Computed values

| Crystal | Space group | System | Method | Remark | Result |
|---|---|---|---|---|---|
| UCo$_{2}$Ge$_{2}$ | I4/mmm | Mn dopant on a Co site (Mn$_{Co}$), 1 out of 10 | LDA | doubtful: it includes the strain energy of another functional's geometry | substitutional energy 0.37 eV |
| Nb$_{5}$Si$_{3}$ | Fmmm | Zn dopant on a Nb site (Zn$_{Nb}$) (site 3 of 3), 1 out of 20 | MS-PBEl | doubtful: it includes the strain energy of another functional's geometry | substitutional energy 2.10 eV |
| MgPt$_{3}$ (111) | Pm-3m | 9.0 Å thick film | r2SCAN | - | surface formation energy 1.63 J/m² |
| TiAl3-type Pd$_{3}$In | I4/mmm | Sb dopant on a Pd site (Sb$_{Pd}$) (site 2 of 2), 1 out of 24 | HSE06 | - | density of states within about 0.4 eV of the Fermi energy 0.294 states/eV per atom |
| IrRhNi$_{2}$Al$_{4}$ (110) | P4/mmm | 8.3 Å thick film | LDA | doubtful | density of states within about 0.2 eV of the Fermi energy 0.457 states/eV per atom |
| Ga$_{2}$Al$_{3}$As$_{4}$Sb | Imm2 | - | PET-MAD-S 1.6 (machine-learned potential) | - | formation energy per atom -0.47 eV per atom |
| Fe3Co4NiB4 | Cm | Ru substituting for Fe (next to 4 B, 5 Co, 3 Fe and 3 Ni), 1 in 9 | MACE-MPA-0 (machine-learned potential) | - | substitutional energy 0.57 eV |
| ZrTaCSn | P-3m1 | O dopant on a C site (O$_{C}$) (next to 6 Zr), 1 out of 8 | r2SCAN | - | substitutional energy -2.66 eV |